DFT results

ordered Hf<sub>0.5</sub>Zr<sub>0.5</sub>N [No. 187] by PET-MAD-S 1.6 (machine-learned potential) -> volume 11.8 Å³ per atom
Cu<sub>6</sub>TaTi [No. 25] by revTPSS -> density of states within about 0.2 eV of the Fermi level 0.476 states/eV per atom
TaSbO5 [Cmcm] by mBJ (remark: doubtful) -> hole mass (harmonic mean over directions) 1.857 m_e
HfZrBa<sub>2</sub>O<sub>6</sub> [No. 123] by WC -> mean electron mass 0.48 electron masses